First-principles data

gaseous PHF, name: fluorohydridophosphorus / G0W0@ωB97X-D3(BJ)//ωB97X-D3(BJ) (remark: not checked against measurements) / ionization energy of occupied level 7, counted from the highest, degenerate levels grouped 17.1 eV / ionization energy of occupied level 8, counted from the highest, degenerate levels grouped 20.7 eV / ionization energy of occupied level 9, counted from the highest, degenerate levels grouped 21.4 eV / ionization energy of occupied level 10, counted from the highest, degenerate levels grouped 37.8 eV
gaseous TiF(OH), name: fluoro(hydroxo)titanium / G0W0@ωB97X-D3(BJ)//ωB97X-D3(BJ) (remark: not checked against measurements) / ionization energy of occupied level 7, counted from the highest, degenerate levels grouped 30.1 eV / ionization energy of occupied level 8, counted from the highest, degenerate levels grouped 34.6 eV